compound  case  functional  remark  result
the aqueous cleavage of the Si-O bond of Si(OH)2-O in the ring Si(OH)2O(Si(OH)2O) (a cluster model of strained SiO2) by H3PO4  3 further explicit waters, etchant at 1 mol/L, associative path  ωB97M-V/C-PCM//B3LYP-D4  this method missed its lab check; the change with temperature is unreliable  log10 of the Eyring rate constant per bond (s⁻¹) at 80 °C and 1 M etchant 8.2; log10 of the Eyring rate constant per bond (s⁻¹) at 160 °C and 1 M etchant 6.9
aqueous cleavage of the Si-Si bond of SiH2-SiH2 in the ring SiH2(SiH2)3 (a cluster model of amorphous silicon) by F⁻  1 M etchant, 3 more waters treated explicitly, associative channel  ωB97M-V/C-PCM//B3LYP-D4  this method missed its lab check; the change with temperature is unreliable  log10 of the Eyring rate constant per bond (s⁻¹) at 80 °C and 1 M etchant 4.4
the aqueous cleavage of the Si-O bond of Si(CH3)2F-OSiH3 (a cluster model of a low-k organosilicate) by HF  3 further explicit waters, etchant at 1 mol/L, associative path  LC-ωPBE-D3(BJ)/SMD//B3LYP-D4  this method missed its lab check; the change with temperature is unreliable  log10 of the Eyring rate constant per bond (s⁻¹) at 80 °C and 1 M etchant 0.8
the aqueous oxidation of the Ge-Si bond of GeH2(OH)-SiH3 (a cluster model of SiGe) by HO2⁻  3 further explicit waters, etchant at 1 mol/L, multistep oxidation  r2SCAN-D4/SMD//B3LYP-D4  this method missed its lab check; the change with temperature is unreliable; ωB97M-V's barriers for Ge and SiGe are far above those from measured etch rates  log10 of the Eyring rate constant per bond (s⁻¹) at 80 °C and 1 M etchant 8.3
NH3-promoted Si–N hydrolysis of the silicon nitride model cluster Si(NHSiH3)3-NH2 in water  1 M etchant, 3 more waters treated explicitly, associative channel  ωB97M-V/C-PCM//B3LYP-D4  this method missed its lab check; the change with temperature is unreliable; ωB97M-V's Si-N barriers are far below those from measured etch rates  log10 of the Eyring rate constant per bond (s⁻¹) at 80 °C and 1 M etchant -1.0
aqueous cleavage of the Si-O bond of SiF2-O in the ring SiF2O(SiH2O) (a cluster model of strained SiO2) by F⁻  1 M etchant, 3 more waters treated explicitly, associative channel  LC-ωPBE-D3(BJ)/SMD//B3LYP-D4  this method missed its lab check; the change with temperature is unreliable; rough, as its top isn't a saddle  log10 of the Eyring rate constant per bond (s⁻¹) at 80 °C and 1 M etchant 5.3
cleavage of the Si–O bond by H2O2 (O–O bond retained) in water for the Si(OH)2F-OSiH3 cluster model of SiO2  1 M etchant, 3 more waters treated explicitly, associative channel  r2SCAN-D4/SMD//B3LYP-D4  this method missed its lab check; the change with temperature is unreliable  log10 of the Eyring rate constant per bond (s⁻¹) at 80 °C and 1 M etchant 0.8
cleavage of the Si–C bond in SiF3-CH2SiH3 (model cluster for SiC or SiCO) by aqueous F⁻  1 M etchant, 3 more waters treated explicitly, associative channel  r2SCAN-D4/SMD//B3LYP-D4  this method missed its lab check; the change with temperature is unreliable  log10 of the Eyring rate constant per bond (s⁻¹) at 80 °C and 1 M etchant -3.2